First-principles data

At the r2SCAN meta-GGA level, the Sc-Co-Ru compound Sc$_{5}$CoRu$_{4}$ [P4/mmm] shows a d$_{NN}$(Sc–Co) of 2.74 Å and a d$_{NN}$(Sc–Ru) of 2.74 Å.
At the r2SCAN meta-GGA level, L10 PdAu [P4/mmm] shows an abs. cross section per particle volume (small sphere in water, 400–700 nm) of 20 μm²/μm³ and an abs. cross section per particle volume (small sphere in water, 700–1350 nm) of 5.2 μm²/μm³.
According to r2SCAN meta-GGA, HfTaMnFe [F-43m] has a bare Drude plasma energy of 3.02 eV, a lowest plasmon frequency of 20.67 eV, a solar absorptance of an opaque sample of 46 %, a visible light transmission (VLT) through a 10 nm film of 14 % and an average imaginary part of the interband relative permittivity (800–2500 nm) of 23.
At the r2SCAN meta-GGA level, the Ra-Ca-Sn compound RaCaSn [Pnma] shows a volume per atom of 40.0 Å3/atom.